Simulation summary

bare AlN(101̄0) surface, surface Al atom (bonded to H and 3 N; 0.1 Å below the adsorbate-free surface's top heavy atom) beside intact adsorbed SiH2I2, surface concentration Γ = 1.08 nm⁻² | r²SCAN ΔSCF on r²SCAN+rVV10 geometries (remark: its lab check passed, but had no case like this; its calibration, in a metal, may not carry over; at best metastable, as a reacted form is lower) | core-level Al 2p3/2 binding energy (from the vacuum level of the adsorbate-free surface, calibrated to one measured line): 78.55 eV